Task: estimate the r²SCAN result for substitutional antimony on the silicon site (site 4 of 8) in monoclinic ordered Hf0.375Ti0.625Si (Pm) (1 out of 16).
Answer: lattice constant a 6.692 Å, lattice constant b 3.721 Å, lattice constant c 10.24 Å, mean distance from the doped site to its 9 nearest neighbours 2.746 Å and change in volume per atom 2.155 %